Simulation summary

At the GW (G₀W₀@r2SCAN) level, Rb$_2$GeAs$_2$ (Ibam, No. 72) shows a theoretical maximum gap around the Fermi energy of 1.810 eV and a theoretical energy separation between the highest filled and lowest empty states of 1.810 eV. At the hybrid DFT (HSE06) level, the (010) surface plane of La$_2$YRhPd$_2$Sn$_3$ (Amm2, No. 38) (13.1 Å film) shows a theoretical bandgap of 0.00 eV. According to HSE06+D3, a free-standing 2D crystal of Ca$_2$PbI$_6$ (P$\bar{3}$1m, No. 162) (1 layer) has a theoretical minimum vertical band gap of 4.420 eV and a direction-averaged hole mass m$_h$ (harmonic mean) of 1.498 mₑ. At the SOGGA level, the (100) surface of BeAg2SnTe4 (I-42m) (12.1 Å film) shows an electron affinity (EA) of 4.32 eV. According to PET-OMAD-S+D3(BJ) (machine-learned potential), a neutral In-on-Ga antisite ($\mathrm{In_{Ga}}$) (next to 1 P and 3 Sb) in ordered In$_{0.5}$Ga$_{0.5}$P$_{0.25}$Sb$_{0.75}$ (P3m1, No. 156) (32-atom cell, from the pure elements) has a defect formation enthalpy ΔH$_f$ of 0.31 eV. At the DFT-LDA level, the (110) surface plane of Mg$_5$AgIn$_4$ (P4/mmm, No. 123) (4.6 Å film) shows a work function Φ of 3.71 eV. At the SevenNet-l3i5 (machine-learned potential) level, Se substituting for S ($\mathrm{Se_{S}}$) in titanium disulfide (I4$_1$/amd, No. 141) (1 in 32) shows a substitutional energy of 0.26 eV. According to PET-MAD-S 1.6 (machine-learned potential), a neutral Ca vacancy in CaNbPd6 (P4/mmm) (32-atom cell, from the pure elements) has a defect formation enthalpy ΔH$_f$ of 3.01 eV. According to HSE12, the (110) surface plane of Cr$_8$Ru (I4/mmm, No. 139) (12.1 Å film) has a density of states within about 0.2 eV of the Fermi energy of 0.578 states/eV per atom. According to PET-OMat-S (machine-learned potential), CsRbTe$_3$ (Cmc2$_1$, No. 36) has a B$_0$ of 11 GPa. At the DFT (PBEsol) level, a neutral missing Sn atom ($\mathrm{V_{Sn}}$) in Cs$_2$BaSn$_2$Te$_4$ (C2/m, No. 12) (27-atom cell) (remark: doubtful) shows a total spin magnetic moment of the cell of 0.498 Bohr magnetons and a largest local spin magnetic moment μ$_{spin}$ of 0.175 Bohr magnetons. At the DFT (r2SCAN) level, a neutral Al-on-Li antisite in LiMoOsAl (F-43m) (32-atom cell, from the pure elements) shows a defect formation enthalpy ΔH$_f$ of 0.19 eV.